Within DFT-r2SCAN, ordered Ta₀.₅Nb₀.₅P in P6̄m2 is found to have a density of states within about 0.2 eV of the Fermi energy of 0.583 states/eV per atom and a mean Fermi velocity ⟨vF⟩ of 3.588 10⁵ m/s.
Within DFT-r2SCAN, W₃Zr₂N₅ in R3̄m (20 GPa) is found to have a density of states within about 0.2 eV of the Fermi energy of 0.385 states/eV per atom.
Within r2SCAN+rVV10, L12 ZnPt₃ is found to have a density of states within about 0.2 eV of the Fermi energy of 0.891 states/eV per atom.
WSe₃ in P4/nmm was studied in DFT-r2SCAN (remark: doubtful), where its density of states within about 0.2 eV of the Fermi energy equals 0.296 states/eV per atom.